Computed values

LAK gives a sheet of In4Se3S (remark: doubtful) an ionisation energy of 6.4 eV.

DFT (PBEsol) gives AlGaSe3 (Pmn2_1, no. 31) an average volume per atom of 26 A^3/atom.

DFT (PBE) predicts that greenockite (CdS) has a lowest zone-center optical phonon frequency (negative if imaginary) of 43.65 cm^-1.

WC predicts that ordered ZnSe0.5Te0.5 (P3m1, no. 156) (+4.5% [1-100]/[0001] shear strain) has a calculated band gap Eg of 0.4 eV. Experiment gives unstrained ZnSe0.5Te0.5 (alloy, F-43m) a band gap of 2.12 eV.

DFT (PBE) predicts that a two-dimensional structure of ordered TlCl0.5I0.5 (ε_biax = +1.5% in plane) (remark: doubtful) has an EA of 2.8 eV.

Tersoff (force field) gives ordered Si0.5Ge0.5 (P-6m2, no. 187) a G_VRH of 55.39 GPa, an E_VRH of 136.8 GPa, a C11 of 165.0 GPa, a C12 of 54.12 GPa, a C13 of 40.73 GPa and a C33 of 174.7 GPa.

DFT (PBEsol) gives NiTi2HfSi4 (Pm, no. 6) a distance from silicon to the closest atom in its first coordination shell of 2.271 Å and a d_max from Si to its first coordination shell of 2.799 Å.

DFT (PBEsol) gives a two-dimensional structure of WS2 (+2% in-plane uniaxial strain perpendicular to the shortest lattice vector) an EA of 3.9 eV.

DFT (PBE) gives WHg3 (I4/mmm) a theoretical density of 16.03 g/cm3, a mean distance to the closest neighbouring atom of 2.929 Å, a unit-cell edge length a of 4.142 Å, a cell length c of 9.484 Å and a mean distance d_avg of the 12 nearest atoms from the Hg site of 3.075 Å.

SevenNet-0 (machine-learned potential) predicts that Mo2Ti2C3Si (P6_3/mmc, no. 194) ((0001) biaxial strain, ε = -2.4%) has an average volume per atom of 12 A^3/atom.

SCAN predicts that PtZrSe4 (P2/m, no. 10) has a calculated band gap Eg of 0.2 eV.

DFT (PBE) gives TaSbO5 (Pm, no. 6) an average volume per atom of 14 A^3/atom.